Simulation summary

| formula | space group | case | functional | remark | result |
|---|---|---|---|---|---|
| gas-phase electron-impact dissociative ionization e + MoH2F2 → MoHF2⁺ + H + 2e | - | - | r2SCAN-D4//ωB97X-D3(BJ) | not checked against measurements; a ground state's spin is unsure | E_th (thermochemical, 0 K) 11.55 eV |
| Mo(NH)(CO)2 on Mo/N-terminated β-Mo2N(001) | - | - | rev-vdW-DF2 | - | net QTAIM charge on the adsorbate -1.36 e; adsorption-induced work function change at a coverage of one adsorbate per 1.08 nm² 0.22 eV; wavenumber of the stiffest harmonic adsorbate mode 3346 cm⁻¹ |
| zero-bias MIM junction of FE HfO2(001) (Pca2_1) with Mo(110) on both sides | - | 8-cation-plane slab, molybdenum in the bcc structure strained in plane to fit the ferroelectric, abrupt interfaces, no domain walls, polarization taken relative to the cubic CaF2-type phase | LDA on r2SCAN+rVV10 geometries | the same calculation in HSE06 missed its lab check | electron Schottky barrier height with polarization pointing away from the interface 1.66 eV; E_C − E_F at the interface that the polarisation points towards 1.87 eV; Schottky barrier for holes Φ_Bp (P away from the contact) 2.66 eV; hole Schottky barrier height with polarization pointing toward the interface 2.44 eV |
| Al7GaN8 | Cm, monoclinic | Si replacing N (SiN), ordered alloy, Wyckoff position 2a, neighbors: 3 Al + 1 Ga, mean distance 1.91 Å | r2SCAN with HSE06 band edges | may be too deep; the host's gap may be too narrow; this method missed its lab check | trap level E_t − E_v (2+/+) 1.49 eV; trap depth E_c − E_t (2+/+) 3.74 eV |
| InAl7N8 | Cm | Au on Al's site, an ordered alloy, on the 4b site with 4 N neighbours at a mean 1.90 Å | DD-RSH-CAM | a lower state may be missing | zero-phonon line for electron capture in charge state 0 3.07 eV; lattice relaxation energy for electron capture by the 0 charge state 0.51 eV; mean phonon energy ħω for electron capture at q = 0 71 meV; S (Huang–Rhys, lower bound) for e⁻ capture at q = 0 7.1; classical barrier for electron capture by multiphonon emission at a center of charge 0 3.23 eV; free-to-bound emission peak (radiative electron capture, initial q = 0) 2.56 eV |
| clean Si0.75Ge0.25(001)-2×1 | - | band of the Si-H stretch of SiH bonded to Ge and two Si (one mode per cell) at the reacting site after the step SiH4(g) → SiH3* + H* (at the two atoms of one dimer (bare Si and bare Si)), lateral cell size 2.4 nm² | rev-vdW-DF2 | the product may have lower forms | mean length of the bonds involved in the stretch 1.507 Å |
| SiH2I2 on Si-terminated h-MoSi2(10-11) | - | - | rev-vdW-DF2 | - | largest I-Si bond length inside the adsorbate 2.47 Å; silicon–hydrogen bond length in the adsorbate 1.49 Å |
| gaseous Si(NMe2)3(StBu) | - | - | PBE0-D3(BJ) | - | d(Si-N), centre to ligand 1.719 Å; d(Si-S), centre to ligand 2.150 Å; IAO charge on the central Si 1.30 e; net atomic charge of the central silicon atom by Bader partitioning 3.05 e |
| Al | Fm-3m, cubic | cleavage through a sheet of interstitial He in the (111) plane, 3.63 He atoms/nm² (1 per 4 primitive surface cells), charge-neutral supercell, cleaved between atomic layers 2.30 Å apart | r2SCAN | the guests by themselves already part the crystal | rigid decohesion energy at an opening of 2.2 Å 0.498 J m-2; unrelaxed W_sep at large separation 0.572 J m-2 |
| interstitial O2 molecule in Ga2O3 (amorphous) | - | defect charge state 0, spin-1 O2 molecule, neither O metal-bound | r2SCAN | a learned potential made the glass | O–O bond length 1.204 Å; harmonic wavenumber of the highest localised defect vibration (host immobilised) 1600 cm⁻¹; mean Bader charge on those oxygen atoms -0.03 e |
| wurtzite OZn | - | Ag replacing Zn (AgZn), charge 0, spin 1/2, about C3v symmetry, nucleus: O with 3 Zn at 1.93 to 1.95 Å and 1 Ag at 2.21 Å, 2.21 Å from the atom with the most spin, mean of 3 alike | HSE06 | - | ¹⁷O A-tensor eigenvalue of smallest magnitude 1.49 MHz; ¹⁷O HFC principal value A_ii (second largest in magnitude) 1.69 MHz; oxygen-17 hyperfine interaction tensor eigenvalue farthest from zero -29.5 MHz; A_iso^core(¹⁷O) 8.68 MHz |
| BCuIr | Fdd2, orthorhombic | after r2SCAN structural relaxation, unit cell with c < a < b | r2SCAN | - | ballistic conductance per unit area across the (111) plane 0.206 ×10¹⁵ S/m² |
| abstraction reaction NiCl2 + CH3 → NiCl + CH3Cl in the gas phase | - | - | transition-state theory with Eckart tunneling on PW6B95-D3(BJ)//ωB97X-D3(BJ) | not checked against measurements; overstated, as the saddle lies below the reactants | base-10 logarithm of the limiting high-pressure rate constant k_∞ in cm³ molecule⁻¹ s⁻¹ at 100 °C -9.5; base-10 logarithm of the limiting high-pressure rate constant k_∞ in cm³ molecule⁻¹ s⁻¹ at 200 °C -9.5; base-10 logarithm of the limiting high-pressure rate constant k_∞ in cm³ molecule⁻¹ s⁻¹ at 300 °C -9.7; base-10 logarithm of the limiting high-pressure rate constant k_∞ in cm³ molecule⁻¹ s⁻¹ at 400 °C -10.0 |
| HfO4Si | I4_1/amd, tetragonal | O-site vacancy (VO), charge +1, spin 1/2, about Cs symmetry, nucleus: O with 1 Si at 1.66 Å and 2 Hf at 2.14 to 2.26 Å, 3.88 Å from the atom with the most spin | HSE06 | this charge is never the stable one; the sign means little, as η is near 1 | ¹⁷O NQCC 3.77 MHz; asymmetry parameter η 0.93 |
| ZrIr | Cmcm | (011) top surface, current in that plane and perpendicular to [100], single crystal with fully diffuse surfaces | r2SCAN + a Boltzmann size-effect model | not checked against measurements; its bulk resistivity comes from a calculation that missed its lab check | line resistivity at 295 K (5 nm CD, aspect ratio 1) 152 μΩ cm; line resistivity at 295 K (10 nm CD, aspect ratio 1) 97.4 μΩ cm; line resistivity at 295 K (20 nm CD, aspect ratio 1) 68.8 μΩ cm |
| diamond cubic Si | Fd-3m | Sb on Si's site next to interstitial H, charge 0, C3v symmetry, local vibrational mode: the highest of 2, mainly a stretch of Si-H | RPBE at r2SCAN's lattice | - | harmonic wavenumber for a supercell of 64 lattice sites with single-k-point sampling 1603 cm⁻¹ |
| Al-containing (21-31) twin boundary (TB) in HCP Ru | - | substituted for Ru, areal solute concentration 1.07 atoms/nm² | r2SCAN | - | shortest aluminum-ruthenium distance 2.43 Å; net Bader charge of the Al solute atom 2.00 e; solute-induced expansion normal to the boundary (relative to the clean boundary) -0.01 Å |
| Nb/N co-substituted polar orthorhombic HfO2, Nb at 12.5% of the cation sublattice and N at 6.25% of the anion sublattice | - | zero pressure, single Hf28Nb4O60N4 SQS realization, uniform (no nucleation or domain walls) switching through the tetragonal phase | r2SCAN | not checked against measurements; the tetragonal structure is distorted | activation barrier for ferroelectric switching 72.3 meV per formula unit; end-point energy difference of the switching path (final minus initial) at fixed dopant arrangement 2.5 meV per formula unit; P_s along c (ΔP/2) 52.5 μC/cm2 |
| amorphous oxide with a metal composition of In:Ga:Zn = 3:1:2 | - | Zn atom (neighbours O at 1.86, 1.95, 1.98 and 2.19 Å; nearest metal Zn at 2.85 Å), sample 7, generated by quenching, no defect introduced | r2SCAN | not checked against measurements; a learned potential made the glass | Zn 1s XPS binding energy shift (initial-state approximation) referenced to the mean of all Zn sites in the defect-free film -0.01 eV |
| Al(N(CH3)2)(iPr-amd) adsorbed on Al/Ni-terminated NiAl(110) | - | iPr-amd: N,N'-diisopropylacetamidinate | rev-vdW-DF2 | this method missed its lab check | energy of formation from Al(s), CH4(g), NH3(g) and H2(g) 5.05 eV |
| gaseous Rh(PH3)⁺ | - | triplet, cation of: (phosphine)rhodium | r2SCAN-D4//ωB97X-D3(BJ) | the singlet is spin-contaminated, so the true gap is probably about twice this | ΔE(triplet → singlet) excluding zero-point energy 0.34 eV |
| reaction SiCH3* → CH3* + Si* on Si-terminated C49-TiSi2(021) (axes a < c < b) | - | - | optB88-vdW//rev-vdW-DF2 | the same calculation in rev-vdW-DF2 missed its lab check | activation energy from the adsorbed reactant 1.57 eV |
| interstitial Ga in organosilicate glass (SiCOH) with a CH3/Si ratio of 2/3 | - | total charge +2, E_F halfway between the band edges, sample mean over cells with the metal at each cell's lowest-energy site | HSE06 on r2SCAN geometries | not checked against measurements; the glass is a bond-switching model | insertion energy relative to an isolated Ga atom 1.79 eV |
| InGaZnO4 (amorphous, quench rate = 3 K/ps) | - | In atom (with a share of the trapped electrons; neighbours O at 2.11, 2.21, 2.23 and 2.35 Å; nearest metal Zn at 2.58 Å; 2.5 Å from the defect) at interstitial H (charge -1; as a hydroxyl; nearest metals In at 2.5 Å, In at 2.5 Å, In at 2.7 Å, Zn at 2.8 Å and Zn at 2.8 Å) | HSE06 ΔSCF on r2SCAN geometries | not checked against measurements; a learned potential made the glass; it may ionize in a larger cell; metals trap two of the electrons, and in HSE06 such forms are almost never as stable as charge +1; includes a lasting rearrangement of the glass; without the cell's charged background, about 0.2 eV higher per unit of positive charge | E_B(In 3d) − ⟨E_B(In 3d, defect-free film)⟩ -0.96 eV |